Simulation summary

We ran GGA-PBE on a neutral Cu vacancy in CaCuO2 (space group P4/mmm) (32-atom cell) and found that its mean density of states in a window of roughly ±0.4 eV centred on EF is 0.202 states/eV per atom.

When a vanadium-for-Hf substitution in C15 HfW2 (space group No. 227) (1 in 8) is calculated with GGA-PBEsol, the mean density of states in a window of roughly ±0.4 eV centred on EF is 0.466 states/eV per atom.

When 4H-NbSe2 is calculated with optB88-vdW (remark: doubtful), the mean density of states in a window of roughly ±0.4 eV centred on EF is 0.714 states/eV per atom.

When F substituting for O in IrO2 (space group P42/mnm) (1 in 16) is calculated with GGA-PBE, the mean density of states in a window of roughly ±0.4 eV centred on EF is 0.459 states/eV per atom.

We ran RPBE on a Mo-for-Nb substitution (Mo(Nb)) in HfTaNbC3 (space group No. 107) (1 in 5) and found that its mean density of states in a window of roughly ±0.4 eV centred on EF is 0.311 states/eV per atom.

We ran GGA-PBEsol on an As-for-Si substitution (As(Si)) (next to 4 Pd, 2 Pt and 2 Si) in PtPdSi2 (space group No. 26) (under +2.4% of biaxial strain in the (010) plane (on the ordered crystal's own axes), 25% As) and found that its mean density of states in a window of roughly ±0.4 eV centred on EF is 0.326 states/eV per atom.

We ran GGA-PBE on Hf substituting for Zr in ZrTi2N3 (space group P-3m1) (1 in 4) and found that its mean density of states in a window of roughly ±0.4 eV centred on EF is 0.389 states/eV per atom.

We ran r²SCAN on Sn3Ge5Si4C4 (space group No. 8) and found that its mean density of states in a window of roughly ±0.4 eV centred on EF is 0.269 states/eV per atom and its Ge2SiC–Sn2SiC mixing energy (Pmn21 endmembers as reference) is -16.50 meV atom⁻¹.

We ran GGA-PBEsol on HfCr3N4 (space group Pm-3m) (remark: not the ground state; doubtful) and found that its mean density of states in a window of roughly ±0.4 eV centred on EF is 0.433 states/eV per atom.

We ran GGA-PBE on a neutral Sc vacancy in ScLiSn (space group F-43m) (24-atom cell) and found that its mean density of states in a window of roughly ±0.4 eV centred on EF is 0.400 states/eV per atom.

When Zr substituting for Hf in D023 HfAl3 (space group I4/mmm) (25% Zr) is calculated with rSCAN, the mean density of states in a window of roughly ±0.4 eV centred on EF is 0.272 states/eV per atom.

When W is calculated with rSCAN, the mean density of states in a window of roughly ±0.4 eV centred on EF is 0.423 states/eV per atom.

When Pt2B (space group No. 194) is calculated with GGA-PBE, the mean density of states in a window of roughly ±0.4 eV centred on EF is 0.515 states/eV per atom.

When WTaS2Se2 (space group No. 187) is calculated with LDA (remark: doubtful), the mean density of states in a window of roughly ±0.4 eV centred on EF is 0.382 states/eV per atom.

We ran TPSS on HfTaRe (space group Imma) and found that its mean density of states in a window of roughly ±0.4 eV centred on EF is 0.482 states/eV per atom.

We ran r²SCAN on an In-for-Si substitution (In(Si)) in α-ThSi2-type LaSi2 (space group No. 141) (1 in 20) and found that its mean density of states in a window of roughly ±0.4 eV centred on EF is 0.440 states/eV per atom.

When Hg substituting for Al (next to 6 Al, 2 Cu and 4 Mo) in Mo2CuAl5 (space group P4/mmm) (5% Hg) is calculated with LDA, the mean density of states in a window of roughly ±0.4 eV centred on EF is 0.228 states/eV per atom.

When a neutral Al vacancy in NbAl12 (space group Im-3) (26-atom cell) is calculated with GGA-PBE, the mean density of states in a window of roughly ±0.4 eV centred on EF is 0.494 states/eV per atom.

When AuInGe2N4 (space group I-4) is calculated with PBE+D3(BJ), the mean density of states in a window of roughly ±0.4 eV centred on EF is 0.060 states/eV per atom.

When a neutral vacant Si site (Va(Si)) (site 2 of 2) in NbTi3Si4 (space group No. 47) (32-atom cell) is calculated with GGA-PBEsol, the mean density of states in a window of roughly ±0.4 eV centred on EF is 0.637 states/eV per atom.

We ran GGA-PBEsol on hexagonal WC (under -3% of biaxial strain in the (0001) plane) and found that its mean density of states in a window of roughly ±0.4 eV centred on EF is 0.138 states/eV per atom.

We ran LDA on HfZrTiN3 (space group No. 156) (under +1.5% of biaxial strain in the (0001) plane) and found that its mean density of states in a window of roughly ±0.4 eV centred on EF is 0.338 states/eV per atom.

We ran r²SCAN on a neutral Pd-on-Co antisite defect (Pd(Co)) in FeCoPd (space group No. 44) (27-atom cell) and found that its mean density of states in a window of roughly ±0.4 eV centred on EF is 0.735 states/eV per atom, its spin polarization near EF is -67.65 %, its M_tot per cell is 44.35 Bohr magnetons and its largest atomic spin magnetic moment is 3.058 Bohr magnetons.

When SnPt2Se6 (space group R-3) is calculated with r²SCAN, the mean density of states in a window of roughly ±0.4 eV centred on EF is 0.129 states/eV per atom.